DFT results

compound, space group, case, theory, remark, result
anatase TiO2 with 1 Al for Ti and 1 interstitial H in 8 formula units, -, "lowest arrangement found, stress-free, space group P1", DD-PBE0 on r2SCAN+rVV10 geometries, not checked against measurements, calculated bandgap 3.6 eV
a-InGaZnO4 obtained at a quenching rate of 270 K ps⁻¹, -, "H atom (neighbours Zn at 1.70 Å (which has 4 O), Zn at 1.93 Å (4 O), In at 2.04 Å (5 O); nearest O at 2.71 and 2.78 Å) at an O vacancy holding one H (charge +1; as H on metal; the missing O was bonded to 2 In and 2 Zn; nearest metals Zn at 1.7 Å, Zn at 2.0 Å, In at 2.1 Å, In at 3.0 Å and In at 3.5 Å)", LAK on r2SCAN geometries, "such values missed their lab check, which had only other elements; a learned potential made the glass", ²H quadrupole coupling constant C_Q 0.046 MHz; quadrupolar asymmetry parameter η_Q 0.82
non-crystalline In–Ga–Zn oxide with [In]:[Ga]:[Zn] = 1:2:1, -, "In atom (bonded to 5 O at 2.07 to 2.19 Å), pristine structure from quench run 2", DFT-r2SCAN, "such values missed their lab check, which had only other elements; a learned potential made the glass", QCC C_Q for In-115 -219 MHz; quadrupolar asymmetry parameter η_Q 0.70
CH2-bridged OSG (SiCOH) with CH2 at 25% of the bridging sites (modeled as Si32C16O48H32), -, "reaction Si-O + HCl → Si-Cl + H-O of one molecule with one Si-O bond, at a typical Si–O–Si linkage of 140°, breaking bond 1.63 Å, target Si bonded to 3 O and 1 C, leaving O to 2 Si", r2SCAN on r2SCAN+rVV10 geometries, not checked against measurements; the glass is a bond-switching model, ΔE(free molecule + empty glass → pre-reaction complex) -0.11 eV
gaseous C5Me5, -, name: pentamethylcyclopentadienyl radical, CCSD(T)//ωB97X-D3(BJ), not checked against measurements, IE_v 7.17 eV; vertical electron affinity (VEA) 1.09 eV; vertical electron detachment energy of the anion 1.51 eV
c-silicon, -, "S–C complex (S_Si–C_i), charge +1, spin 1/2, about Cs symmetry, nucleus: Si with 4 Si at 2.35 Å, 5.43 Å from the atom with the most spin, mean of 2 alike", PBEsol on HSE06 geometries, another electronic state than HSE06's, net spin within the atom's Voronoi cell 0.006 electrons
clean GaAs(110) slab, -, "Si atom (in ClH2Si; bonded to 2 H and Cl, and to As of the surface) of reacted SiH2Cl2 (split into ClH2Si (on As) and Cl (on Ga)), θ = 0.74 nm⁻²", PBEsol ΔSCF on r2SCAN+rVV10 geometries, not checked against measurements; other products may be lower, Si 2p3/2 XPS chemical shift vs. Si bonded to 2 H and 2 Cl in SiH2Cl2 vapor -2.48 eV
"methylated a-SiO2 slab modeling SiOCH, bearing 2.8 Si-CH3 groups and 1.4 OH groups per nm²", -, "reaction [C2H3O2]* + MoO2Cl2 → Cl* + [C2H3O2]MoO2Cl at a full inhibitor layer of acetic acid (bound by AcOH + OH* → C2H3O2* + H2O; 0.7 per nm²), surface cell area 1.45 nm²", rev-vdW-DF2//r2SCAN+rVV10, not checked against measurements; an unconfirmed saddle; one patch of a glass that a learned potential made; the slab may have a lower form, TS energy relative to separated reactants 0.88 eV; reaction barrier from the adsorbed state 1.31 eV
Si substituting for Ni at the coincidence interface of NiAl(110) with Si-terminated 3C-SiC(111), -, "one solute atom per 1.16 nm², matched at 10:14 surface cells, rotated by 10.9°, SiC strained by 1.4% and -0.6%", RPBE, "the same calculation in r2SCAN missed its lab check; an idealized interface, with no sites tried inside the SiC", "Rice-Wang change in work of separation per solute atom, solute on the NiAl fracture surface (negative if embrittling) -0.31 eV"
gas-phase negative ion formation via e⁻ + V(O)H2 → VH2⁻ + O, -, -, CCSD(T)//ωB97X-D3(BJ), not checked against measurements; some of this molecule's thresholds have a large triples correction, thermochemical onset at 0 K 5.96 eV
a bilayer of α-In2Se3-type Ga2Se3 (fourfold side up) on α-In2Se3-type Ga2Se3 (fourfold side down) in AbBcA BcAaB stacking, -, "sites lettered from the bottom, anions in capitals", rev-vdW-DF2, not checked against measurements, interlayer shear mode of rigid layers 14.9 1/cm; out-of-plane rigid-layer mode frequency 22.6 1/cm
oxygen interstitial (O_i) in a-In-Ga-Zn-O with In:Ga:Zn = 3:2:1, -, "at a site where it rests at charge 0 as a peroxide ion, with O bonded to In at 2.11 Å, In at 2.34 Å, In at 2.56 Å, and O bonded to In at 2.17 Å, In at 2.26 Å, In at 2.31 Å, Fermi level at the conduction band minimum, against ½O2", DFT-HSE06, "a learned potential made the glass; not checked against measurements, and a related check on crystals missed; one site in one model; includes a lasting rearrangement of the glass", "defect formation energy, q = -2 -0.83 eV"
"polar orthorhombic (Pca2_1) HfO2, Y on 3.12% of cation sites, Gd on 3.12% of cation sites, compensating O vacancies on 1.56% of O sites", -, "σ = 0, single SQS configuration, Hf30YGdO63", r2SCAN+rVV10, -, "average low-frequency dielectric constant at constant strain 21.1; static dielectric tensor component ε_11 at fixed strain, with 1 along the long axis a 18.8; ε_22(0), electronic plus ionic, at fixed strain 22.4; ε_c at fixed strain (static, polar axis) 22.2"
clean (110) surface of tungsten, -, "inhibitor layer of ethanethiol (bound by EtSH → C2H5S* + ½ H2), surface cell area 1.48 nm²", rev-vdW-DF2//r2SCAN+rVV10, r2SCAN+rVV10 missed its lab check on layers' densities and losses; the full layer's count is a toss-up, "saturation coverage, until sites run out or further molecules gain over 2.0 eV less than the first 6.1 molecules per nm²"
reaction Ru(chd)(CO)3* + O* → Ru(cyclo[CH2CHCHCHCHCH])(CO)3* + OH* on Ru(0001) precovered with 5.0 O per nm², -, "1.59 nm² cell, chd: 1,3-cyclohexadiene", harmonic transition-state theory on rev-vdW-DF2, "this method missed its lab check on clean surfaces' barriers; may be too fast, as any rise to the separated fragments isn't counted", "log10 of the site-normalized forward rate constant in s⁻¹ at unit coverages, 200 °C 0.7; log10 of the site-normalized forward rate constant in s⁻¹ at unit coverages, 300 °C 3.1; log10 of the site-normalized forward rate constant in s⁻¹ at unit coverages, 400 °C 4.8"
interstitial F at the coincidence interface of tetragonal WSi2(110) with Ta-terminated WC-type TaN(0001), -, "one solute atom per 0.71 nm², matched at 4:9 surface cells, rotated by 0.2°, TaN strained by 3.1% and 2.3%", DFT-r2SCAN, "not checked against measurements; an idealized interface, with no sites tried inside the TaN; the host has moments that may be an artifact; the conductor would break within itself first", "free surface segregation energy, bulk WSi2 interstitial site → TaN fracture surface (negative when surface-bound) -8.22 eV"
ferroelectric t-KNbO3(001) (P4mm) between (001)-oriented aluminum plates with no voltage across them, -, "17 cation planes thick, ending in KO, fcc Al strained to fit the film, abrupt single-domain model, at the interface that the polarization points away from", r2SCAN+rVV10, not checked against measurements; an electrode reconstructed, density of atomic contacts across the interface between film-side O and electrode-side Al 6.3 per nm²; smallest interatomic separation between film-side O and electrode-side Al 1.74 angstrom; average O(film)–Al(electrode) contact distance 1.74 angstrom; density of atomic contacts across the interface between film-side K and electrode-side Al 31.7 per nm²; smallest interatomic separation between film-side K and electrode-side Al 3.19 angstrom; average K(film)–Al(electrode) contact distance 3.41 angstrom
gaseous SrMe2, -, name: dimethylstrontium, binary-encounter-Bethe (BEB) theory on Hartree-Fock orbitals with an ωB97M-V threshold, not checked against measurements, total electron impact ionisation cross-section at 50 eV 12.3 Å²; total electron impact ionisation cross-section at 70 eV 12.1 Å²; total electron impact ionisation cross-section at 100 eV 11.1 Å²; total electron impact ionisation cross-section at 200 eV 8.17 Å²; total electron impact ionisation cross-section at 500 eV 4.52 Å²; total electron impact ionisation cross-section at 1000 eV 2.67 Å²
single H atom adsorbed on a suspended 2H-WS2 monolayer, -, -, rev-vdW-DF2, the same atoms are lower as another defect; such values missed their lab check, transition level ε(+/0) measured from the VBM 0.92 eV; transition level ε(+/0) measured down from the CBM 0.94 eV; CTL (+1/0) w.r.t. vacuum -5.01 eV
clean AlN(11-20), -, "neutral Y atom on Al's site, 1.07 nm² cell", r2SCAN+rVV10, "its k-points omit Γ, so the gap may be too wide", "highest occupied level of the slab (with Y in the top atomic layer, relative to vacuum) -5.23 eV; lowest unoccupied level of the slab (with Y in the top atomic layer, relative to vacuum) -1.70 eV; highest occupied level of the slab (with Y in the second atomic layer, relative to vacuum) -5.93 eV; lowest unoccupied level of the slab (with Y in the second atomic layer, relative to vacuum) -2.26 eV"
Ta (tantalum metal), "Im-3m, cubic", "random distribution of interstitial boron, 12.0 defects per 100 lattice sites", r2SCAN on PBEsol geometries, -, approx. Ta share of PDOS(E_F) 99 %; approx. B share of PDOS(E_F) 1 %
the second transition state in the aqueous cleavage of the In-P bond of InCl2(H2O)-PH2 (a cluster model of InP) by HBr, -, "3 further explicit waters, etchant at 1 mol/L, its parts already together, a path on which the metal first binds the new group; at this point: H transfer", B3LYP-D4/C-PCM, -, indium–phosphorus separation along the bond to the leaving group 2.533 angstrom; abs(ν_imag) 964 1/cm
an adlayer of atomic F on Rh(211), -, 1.07 nm² cell, rev-vdW-DF2, "the surface itself rearranges; may be far too high, as forms that rebuild the surface were set aside", "work function at a coverage of 22.5 per nm² 8.67 eV; mean net charge per adsorbate from Bader analysis, coverage 22.5 per nm² -0.50 e"
clean (110) surface of molybdenum, -, "reaction MoO2Cl2 → MoO2Cl* + Cl* at a full inhibitor layer of hexamethyldisilazane (bound by SiMe3(NHSiMe3) → SiC3H10N* + SiC3H9*; 1.3 per nm²), surface cell area 1.54 nm²", r2SCAN+rVV10, "an unconfirmed saddle; the inhibitors move aside, over an unknown barrier", Bader charge of the reacting Cl atom at the transition state -0.62 e
amorphous In-Ga oxide (In:Ga = 1:1), -, "O atom (neighbours Ga at 1.92 Å (which has 5 O), In at 2.15 Å (6 O), In at 2.22 Å (6 O), In at 2.28 Å (6 O)), defect-free, quenched sample 1, 1 eV broadening, energy scale calibrated to ZnO's measured peak", r2SCAN with a full core hole, such values missed their lab check; a learned potential made the glass, oxygen K-edge XAS onset (0.25 Mb cross-section threshold) 531.79 eV; center of mass of the O K-edge XAS spectrum between 528 and 548 eV 538.52 eV; energy position of peak 1 of 3 in the O K-edge X-ray absorption near-edge structure 533.7 eV; energy of the 2nd of 3 peaks in the O K-edge XANES 536.2 eV; O K-edge XAS peak energy E_peak (3rd of 3) 539.7 eV
SiO2/Si(110) stack (structure 2), -, "O atom (bonded to 2 Si at 1.61 to 1.62 Å with an angle of 122°; 3.3 Å from the defect's centre; 0.5 Å into the amorphous SiO2 from the interface) at a Si dangling bond (backed by three Si, a centre of the Pb family) (charge 0; spin moment 1 μB; 2.2 Å into the Si from the interface) in a stack", r2SCAN ΔSCF on HSE06 geometries, atoms' shifts narrowly missed their lab check; one small model of the interface; the mean of any spin-split line, defect-induced shift in the O 1s binding energy of the same atom -0.03 eV
N_Se in free-standing monolayer 2H-MoSe2, -, -, DFT-HSE06, "a lower bound, as the guest's own compounds aren't counted; not checked against measurements", "energy of formation when neutral, molybdenum-rich, taking nitrogen from N2 gas 0.74 eV; energy of formation when neutral, selenium-rich, taking nitrogen from N2 gas 1.89 eV"
elementary step SiH2N(C(CH3)(NCH(CH3)2))(CH(CH3)2)* → SiHN(C(CH3)(NCH(CH3)2))(CH(CH3)2)* + H* over Cu(111), -, -, RPBE//rev-vdW-DF2, -, reaction barrier measured from the adsorbed reactant 0.73 eV
w-AlN:Y with Y at 16.7% of cation sites, -, "σ = 0, single SQS configuration, Al40Y8N48", DFT-r2SCAN, the same calculation in r2SCAN+rVV10 missed its lab check, k_t^2 9.3 %
gas-phase reaction HfCpCl3 + Si(OCH3)(OSiH3)3 → Hf(OSi(OSiH3)3)Cl3 + cyclo[CH(CH3)CHCHCHCH], -, second reactant: a molecular model of a methoxy group; surface modeled: silica, ωB97X-D3(BJ), "another of the model's groups binds in the highest saddle, which may lie too low", entropy of the singlet transition state relative to the separated reactants at 298 K and 1 bar -253.3 J/(mol K); ZPE correction to the singlet barrier height measured from the isolated reactants -2.0 kJ mol⁻¹
fcc Cu(111)/Ti-terminated NaCl-type TiN(111) (7 atomic layers)/fcc Cu(111) stack, -, "stack listed bottom to top, 13:9:13 surface unit cells, maximum strain 1%, twist between close-packed rows of successive crystals 14° then 14°, leads aligned", DFT-r2SCAN, an idealized interface, interfacial interlayer distance at the lower Cu/TiN interface 2.23 angstrom; shortest Cu–N interatomic distance at the lower Cu/TiN interface 3.34 angstrom; shortest Cu–Ti interatomic distance at the lower Cu/TiN interface 2.44 angstrom
a shorted capacitor of tetragonal (P4mm) PbZr0.5Ti0.5O3 (001) between VO2-ended SrVO3(001) electrodes, -, "17 cation planes thick, ending in PbO, ordered alloy, cubic perovskite SrVO3 strained to fit the film, abrupt single-domain model, planes counted from the interface that the polarization points away from", r2SCAN+rVV10, not checked against measurements, "layer-projected DOS at the Fermi energy, cation layer 13 0.00010 per eV per cation; layer-projected DOS at the Fermi energy, cation layer 14 0.0017 per eV per cation; layer-projected DOS at the Fermi energy, cation layer 15 0.0040 per eV per cation; layer-projected DOS at the Fermi energy, cation layer 16 0.090 per eV per cation; layer-projected DOS at the Fermi energy, cation layer 17 0.041 per eV per cation"